{"compound": "HgIn2S4 (mercury thioindate)", "space_group": "Fd-3m", "method": "r²SCAN", "density [g/cm³]": 5.66, "energy above competing phases [meV/atom]": -27, "cohesive energy [eV/atom]": 3.08, "experiment": "density 5.815 g/cm³ (spinel, calculated from lattice parameter, X-ray density)"}
{"compound": "YSn2O3Cl", "space_group": "P4/nmm", "method": "r²SCAN", "density [g/cm³]": 5.55, "energy above competing phases [meV/atom]": 44, "cohesive energy [eV/atom]": 5.16}
{"compound": "CaNi3B2", "space_group": "P6/mmm", "method": "GGA-PBEsol", "density [g/cm³]": 6.11, "energy above competing phases [meV/atom]": 17, "states at Fermi level [per eV per atom]": 0.43}
{"compound": "Ti2WOs3", "space_group": "P-3m1", "method": "r²SCAN", "density [g/cm³]": 15.93, "energy above competing phases [meV/atom]": 148, "cohesive energy [eV/atom]": 7.35, "states at Fermi level [per eV per atom]": 0.82}
{"compound": "Na5(CN2)2", "space_group": "C2/m", "method": "r2SCAN+rVV10", "density [g/cm³]": 2.04, "energy above competing phases [meV/atom]": 34, "cohesive energy [eV/atom]": 4.18, "states at Fermi level [per eV per atom]": 0.06}
{"compound": "CsRbBa3IrTa3O13", "space_group": "Cmcm", "method": "r2SCAN+rVV10", "density [g/cm³]": 8.13, "energy above competing phases [meV/atom]": 3, "cohesive energy [eV/atom]": 6.44}
{"compound": "Mo2AlC", "space_group": "P-6m2", "method": "r²SCAN", "density [g/cm³]": 7.33, "states at Fermi level [per eV per atom]": 0.537}
{"compound": "Li24NiZn7P4", "space_group": "P3m1", "method": "GGA-PBEsol", "density [g/cm³]": 2.76, "energy above competing phases [meV/atom]": 23, "states at Fermi level [per eV per atom]": 0.16}
{"compound": "Mn11Pt29", "space_group": "R-3m", "method": "r²SCAN", "density [g/cm³]": 17.37, "energy above competing phases [meV/atom]": 55, "cohesive energy [eV/atom]": 5.49, "states at Fermi level [per eV per atom]": 0.68}
{"compound": "Pb2PoO6", "space_group": "P-31m", "method": "r²SCAN", "density [g/cm³]": 9.25, "energy above competing phases [meV/atom]": 60, "cohesive energy [eV/atom]": 3.71}
{"compound": "Ta11TcGe24", "space_group": "C222", "method": "GGA-PBEsol", "density [g/cm³]": 11.26, "energy above competing phases [meV/atom]": 18, "states at Fermi level [per eV per atom]": 0.35}
{"compound": "ordered Mg0.75Zn0.25O", "space_group": "P63/mmc", "method": "r2SCAN+rVV10", "density [g/cm³]": 3.82, "energy above competing phases [meV/atom]": 71, "cohesive energy [eV/atom]": 4.93}
{"compound": "HfV3OF17", "space_group": "Pc", "method": "r2SCAN+U+rVV10", "density [g/cm³]": 4.05, "energy above competing phases [meV/atom]": 50}
{"compound": "LiIr3Ge2", "space_group": "Pnma", "method": "r²SCAN", "density [g/cm³]": 13.38, "energy above competing phases [meV/atom]": 116, "cohesive energy [eV/atom]": 5.40, "states at Fermi level [per eV per atom]": 0.32}
{"compound": "Cd3GeAs2S2", "space_group": "P-4m2", "method": "r²SCAN", "density [g/cm³]": 5.10, "energy above competing phases [meV/atom]": 45, "cohesive energy [eV/atom]": 2.77, "states at Fermi level [per eV per atom]": 0.02}
{"compound": "Fe2Pd2Pt", "space_group": "I4/mmm", "method": "r²SCAN", "density [g/cm³]": 12.29, "energy above competing phases [meV/atom]": 2, "cohesive energy [eV/atom]": 4.86, "states at Fermi level [per eV per atom]": 0.58}